HSE06 ΔSCF on r²SCAN geometries run on 4H-SiC, C-site vacancy adjacent to Al at the Si position, 4H polytype, charge -1, on the C site with 4 Si at 1.88 to 1.90 Å and the Si site with 4 C at 1.88 to 1.89 Å, atom: C with 3 Si at 1.84 to 1.86 Å and 1 Al at 1.97 Å, 2.0 Å from the defect (remark: such values missed their lab check; the ground state's spin is unsure) finished: ΔE_B(C 1s) relative to the same site in the perfect lattice = -0.99 eV, ΔE_B(C 1s) relative to the perfect-crystal C site average = -1.02 eV
HSE06 run on bixbyite In2O3 in Ia-3, Mo at the In position adjacent to Ga at the In position, charge +1, spin 1, on the In site with 6 O at a mean 2.18 Å and the In site with 6 O at a mean 2.19 Å, about C1 symmetry, nucleus: In with 6 O at 2.11 to 2.28 Å, 3.38 Å from the atom with the most spin (remark: the isotropic part lacks core polarization) finished: A_iso(¹¹⁵In) = 70.5 MHz, anisotropic ¹¹⁵In hyperfine interaction constant b (A∥ = a + 2b) = 1.15 MHz